MACE-MPA-0 (machine-learned potential) gives ordered Ba₀.₅Sr₀.₅RuO₃ in Imm2, no. 44 (remark: without LO-TO splitting) a highest Γ-point phonon frequency of 568 cm^-1.
GGA-PBEsol gives YZrSbO6 in P312 (remark: without LO-TO splitting) a highest Γ-point phonon frequency of 652 cm^-1.
PBEsol+D3 gives ordered Mg₀.₅Hg₀.₅PbP₂ in I4̄, no. 82 (remark: without LO-TO splitting) a highest Γ-point phonon frequency of 386 cm^-1.
PET-OMat-S (machine-learned potential) gives CoPt₆Ni₅ in Immm, no. 71 (remark: without LO-TO splitting) a highest Γ-point phonon frequency of 235 cm^-1.
MACE-MPA-0 (machine-learned potential) predicts that Au8Li in I4/mmm (remark: without LO-TO splitting) has a highest Γ-point phonon frequency of 281 cm^-1.
r2SCAN+D3(BJ)-ATM gives 4H-germanium carbide (uniaxial [0001] strain of -4.5%, laterally clamped) (remark: without LO-TO splitting) a highest Γ-point phonon frequency of 862 cm^-1.
GGA-PBEsol predicts that Ta₄Ge₃P in R3̄m, no. 166 (remark: without LO-TO splitting) has a highest Γ-point phonon frequency of 410 cm^-1.
AM05 gives Au₂Ga in Fm3̄m, no. 225 (remark: without LO-TO splitting) a highest Γ-point phonon frequency of 177 cm^-1.
SevenNet-0 (machine-learned potential) predicts that HfAuF₆ in R3̄, no. 148 (remark: without LO-TO splitting) has a highest Γ-point phonon frequency of 606 cm^-1.
r²SCAN gives Pb₄Ga₄GeS₁₂ in P4̄2₁c, no. 114 (under biaxial strain of +3.6% in the (001) plane) (remark: without LO-TO splitting) a highest Γ-point phonon frequency of 384 cm^-1.
HSE06 predicts that FeAl4 in I4/m (remark: without LO-TO splitting) has a highest Γ-point phonon frequency of 410 cm^-1.
GGA-PBEsol gives ordered Sc₀.₄Al₀.₄Ga₀.₂N in R3̄m, no. 166 (remark: without LO-TO splitting) a highest Γ-point phonon frequency of 742 cm^-1.